Computed values

Crystal	Space group	Case	Method	Remark	Result	experiment
rhombohedral AlB	R3m, No. 160	-	r²SCAN	-	spin polarisation of the current, negative for the minority spin 0.00 %; lowest plasma frequency of any direction 7.98 eV; highest plasma frequency of any direction 9.28 eV; resistivity times mean free path 9.6 10⁻¹⁶ Ω m²; resistivity times mean free path, along the best axis 8.0 10⁻¹⁶ Ω m²; resistivity times mean free path, along the worst axis 10.7 10⁻¹⁶ Ω m²	-
orthorhombic LuZr2N3	Immm, No. 71	-	r²SCAN	-	shear modulus 168 GPa; Young's modulus 409 GPa	-
Y3GeO7	C2221	-	r²SCAN	the magnetic order is undecided	largest atomic moment 0.42 μB; magnetisation 0.08 T; lead of parallel spins over the best other order 0.0 meV per magnetic atom	-
orthorhombic K3Hg11	Immm, No. 71	-	r²SCAN	-	density 9.36 g/cm³; energy above competing phases 9 meV/atom; cohesive energy 0.78 eV/atom; states at Fermi level 0.32 per eV per atom	density = 10.13 g/cm³ (α-La3Al11 type, X-ray density from lattice parameters)
tetragonal ThTc2Si2	I4/mmm, No. 139	(105)-oriented surface	r²SCAN	-	work function 3.78 eV	-
double perovskite Sr2MgOsO6	-	-	r²SCAN	-	contrast of the reflectance between polarisations at 633 nm 0 points; mean ε2 of the transitions between bands from 800 to 2500 nm 0.3; mean absorption of a small sphere in water from 700 to 1350 nm 1.07 μm² per μm³; mean absorption of a small sphere in water from 400 to 700 nm 3.9 μm² per μm³	-
LiZn3GaS5	P1	-	r2SCAN+rVV10	-	energy of formation -1.05 eV/atom	-
monoclinic LaBi3Te6	P2_1/m, No. 11	(10-1)-oriented surface	r2SCAN+rVV10	-	ionization energy 4.46 eV	-
trigonal Co2Si3	P-3m1, No. 164	-	r²SCAN	-	width of the hyperbolic range of photon energy 0.00 eV; chroma C* 2; lightness L* 73; redness a* -1; yellowness b* 2; least plasma energy over polarisations 3.09 eV	-
Mg5Te4S	I-4m2	-	phonons at Γ and the response to a field (r2SCAN+rVV10)	-	static permittivity, as AMSET was given it 7.3; polar phonon's effective energy 39 meV	-
cubic GaTa4Te4Se4	F-43m, No. 216	wavelength: 633, thickness: 10	r2SCAN+rVV10, for the best-conducting or the mean polarisation	-	energy of the lowest plasmon for the best-conducting or the mean polarisation 0.38 eV	-
orthorhombic HoWC2	Pnma, No. 62	-	r²SCAN	-	density 12.06 g/cm³; energy above competing phases -3 meV/atom; states at Fermi level 0.28 per eV per atom	-